Within r2SCAN, an O atom (bonded to 3 Ga; 2.86 Å from the defect) at interstitial H (charge -1; as a hydroxyl; nearest metals Ga at 2.5 Å, Zn at 2.5 Å, Ga at 2.5 Å, Ga at 2.7 Å and Ga at 2.8 Å) in amorphous Ga-Zn oxide (Ga:Zn = 2:1) (remark: not checked against measurements; a learned potential made the glass; metals trap two of the electrons; without the cell's charged background, about 0.2 eV higher per unit of positive charge; with the core hole its sign may differ) is found to have an initial-state O 1s binding-energy shift (relative to its element's mean in the defect-free film) of -0.18 eV and an initial-state O 1s binding-energy shift (relative to the same atom without the defect) of -0.82 eV.

An O atom (bonded to 1 Ga and 3 Zn; 3.36 Å from the defect) at interstitial H (charge -1; as a hydroxyl; nearest metals Ga at 2.5 Å, Zn at 2.6 Å, Zn at 2.7 Å, Zn at 2.8 Å and Ga at 2.8 Å) in a-Ga-Zn-O (cation ratio Ga:Zn = 1:2) was studied in r2SCAN (remark: not checked against measurements; a learned potential made the glass; metals trap two of the electrons, and in HSE06 such forms are almost never as stable as charge +1; without the cell's charged background, about 0.2 eV higher per unit of positive charge; with the core hole its sign may differ), where its initial-state O 1s binding-energy shift (relative to its element's mean in the defect-free film) equals 0.22 eV and its initial-state O 1s binding-energy shift (relative to the same atom without the defect) equals 0.04 eV.

An O atom (bonded to 1 In and 2 Ga; 2.94 Å from the defect) at interstitial H (charge +1; as a hydroxyl; nearest metals In at 2.5 Å, In at 2.5 Å, In at 2.7 Å, Ga at 2.7 Å and Ga at 2.7 Å) in amorphous In-Ga oxide (In:Ga = 1:2) was studied in r2SCAN (remark: not checked against measurements; a learned potential made the glass; without the cell's charged background, about 0.2 eV higher per unit of positive charge; with the core hole its sign may differ), where its initial-state O 1s binding-energy shift (relative to its element's mean in the defect-free film) equals 0.33 eV and its initial-state O 1s binding-energy shift (relative to the same atom without the defect) equals -0.10 eV.